monoclinic Cr2 W5 [C2/m, No. 12], (010) in-plane biaxial strain of +1.2% by r²SCAN => calculated electronic band gap 0.00 eV